Calculated properties

crystal  symmetry  system  method  remark  result
HfZrO4  Pc  N on O's site, on the O site with 2 Hf + 2 Zr neighbours at a mean 2.19 Å, net spin 1 μB at charge +4 and 0 μB at charge +3  HISS  it has rearranged away from the named sites; one charge is never the lowest (negative U); such values missed their lab check  relaxation energy in charge state +4, from the equilibrium geometry of charge state +3 1.52 eV; Huang–Rhys factor S for relaxation in charge state +4 from the geometry of charge state +3 42; effective harmonic phonon energy of the q = +4 potential energy curve in the +4/+3 configuration coordinate diagram 32 meV; relaxation energy in charge state +3, from the equilibrium geometry of charge state +4 1.62 eV; Huang–Rhys factor S for relaxation in charge state +3 from the geometry of charge state +4 42; effective harmonic phonon energy of the q = +3 potential energy curve in the +4/+3 configuration coordinate diagram 35 meV
diamond cubic elemental silicon  -  Ge–C complex (Ge_Si–Cᵢ), overall spin moment 1 μB when the defect charge is +1, 0 μB when it is 0  HSE06 hybrid DFT  such values missed their lab check  relaxation energy in charge state +1, from the equilibrium geometry of charge state 0 0.10 eV; Huang–Rhys factor S for relaxation in charge state +1 from the geometry of charge state 0 3.2; effective harmonic phonon energy of the q = +1 potential energy curve in the +1/0 configuration coordinate diagram 32 meV; relaxation energy in charge state 0, from the equilibrium geometry of charge state +1 0.11 eV; Huang–Rhys factor S for relaxation in charge state 0 from the geometry of charge state +1 3.2; effective harmonic phonon energy of the q = 0 potential energy curve in the +1/0 configuration coordinate diagram 34 meV